compound & space group & method & remark & ΔE$_{f}$ [eV/atom] \\
\hline
Fe$_{2}$Co$_{4}$AlGaC$_{2}$ & #139 & r²SCAN+rVV10 & - & -0.03 \\
KHClI & #6 & PBEsol+D3(BJ) & - & -1.18 \\
RbAg$_{2}$F$_{3}$ & #71 & r²SCAN-L & doubtful: it includes the strain energy of another functional's geometry & -1.68 \\
Pd$_{5}$GeSi$_{4}$ & #123 & r²SCAN+rVV10+SOC & doubtful: it includes the strain energy of another functional's geometry & -0.22 \\